GGA-PBEsol gives a neutral B vacancy (next to 6 B) in B6P (space group R-3m) (28-atom cell, P-rich) (remark: doubtful: it includes the strain energy of another functional's geometry) a defect formation enthalpy ΔH$_f$ of 4.6 eV.
rSCAN gives a neutral tungsten vacancy (V$_{W}$) in α-tungsten diphosphide (36-site supercell, μ_P at the P-rich limit) (remark: doubtful: it includes the strain energy of another functional's geometry) a defect formation enthalpy ΔH$_f$ of 1.7 eV.
MACE-MPA-0 (machine-learned potential) gives a neutral lutetium vacancy (V$_{Lu}$) in spinel CdLu$_2$Se$_4$ (28-atom cell, μ$_i$ = μ$_i$(pure element)) a defect formation enthalpy ΔH$_f$ of 6.9 eV.
GGA-PBEsol predicts that a neutral titanium vacancy (V$_{Ti}$) in rhombohedral TiZrN$_2$ (space group R-3m) (28-atom cell, μ$_i$ = μ$_i$(pure element)) has a defect formation enthalpy ΔH$_f$ of 3.5 eV.
PET-MAD-S 1.6 (machine-learned potential) gives a neutral Si vacancy (site 1 of 4) in SiGe (space group Pm) (32-atom cell, Ge-rich) a defect formation enthalpy ΔH$_f$ of 3.5 eV.
GGA-PBE predicts that the neutral V_Si defect (next to 1 Mo, 1 Nb, 9 Si and 3 Ta) in TaNbMoSi₆ (space group P2) (36-atom cell, chemical potentials of the pure elements) has a defect formation enthalpy ΔH$_f$ of 2.0 eV.
GGA-PBEsol predicts that a neutral carbon vacancy (V$_{C}$) in siderite (ferrous carbonate) (30-atom cell, μ$_i$ = μ$_i$(pure element)) (remark: doubtful) has a defect formation enthalpy ΔH$_f$ of 2.2 eV.
r²SCAN gives neutral antisite germanium on the zirconium sublattice (Ge$_{Zr}$) in tetragonal Zr$_2$GeSiO$_8$ (space group P-4m2) (24-atom cell, μ$_i$ = μ$_i$(pure element)) (remark: doubtful: it includes the strain energy of another functional's geometry) a defect formation enthalpy ΔH$_f$ of 6.2 eV.